{"compound": "H_i close to the Si(110)–SiO2 boundary", "system": "1.3 Å from interface 1 in a-SiO2, bonded to 2 Si for q = +1 and to 1 Si for q = -1", "method": "HISS", "remark": "one site in one model; shallow levels aren't counted; its rebonding leaves an atom further out short of a bond; its depth differs with its charge", "equilibrium trap charge state with E_F at E_v of Si [e]": 1, "stable defect charge at the n-type limit of the Si gap (E_F = E_CBM) [e]": -1}
{"compound": "H_i near the interfaces of the HfO2/SiO2/Si(110) stack", "system": "3.4 Å from interface 1 into the Si, upper Si(110)–SiO2 interface, q = +1: bonded to 2 Si, q = -1: bonded to 1 Si", "method": "TASK", "remark": "one site in one model; shallow levels aren't counted; its depth differs with its charge", "equilibrium trap charge state with E_F at E_v of Si [e]": 1, "stable defect charge at the n-type limit of the Si gap (E_F = E_CBM) [e]": -1}